Calculated properties

crystal, method, result
(22-43) boundary between twin-related grains of WC-type TaN, DFT-r2SCAN, nearest-neighbor N-N distance (shortest) 2.71 angstrom; smallest distance between an nitrogen atom and any tantalum atom 2.03 angstrom; nearest-neighbor Ta-Ta distance (shortest) 2.67 angstrom
the Σ17 (334)[1-10] symmetric tilt grain boundary in rock-salt TiN, DFT-r2SCAN, nearest-neighbor N-N distance (shortest) 2.34 angstrom; smallest distance between an nitrogen atom and any titanium atom 1.99 angstrom; nearest-neighbor Ti-Ti distance (shortest) 2.47 angstrom
the Σ35 (513)[11-2] symmetric tilt grain boundary in rock-salt ZrN, DFT-r2SCAN, nearest-neighbor N-N distance (shortest) 2.57 angstrom; smallest distance between an nitrogen atom and any zirconium atom 2.09 angstrom; nearest-neighbor Zr-Zr distance (shortest) 3.09 angstrom